According to r2SCAN meta-GGA, monoclinic PdPtNi₂Si₂ (P2₁/m) has a mean bond length at the Si site for 9-fold coordination of 2.445 Å.
According to r2SCAN meta-GGA, monoclinic Zr₈Sn₃SiGe₄ (Cm) has a mean bond length at the Si site for 9-fold coordination of 2.767 Å and a mean bond length at the Sn site for 9-fold coordination of 2.917 Å.
At the r2SCAN meta-GGA level, Pd2Co2Ni2Si3 (Amm2) shows a mean bond length at the Si site for 9-fold coordination of 2.406 Å.
At the r2SCAN meta-GGA level, monoclinic Zr₈SnSi₃Ge₄ (Cm) shows a mean bond length at the Si site for 9-fold coordination of 2.765 Å and a mean bond length at the Sn site for 9-fold coordination of 2.885 Å.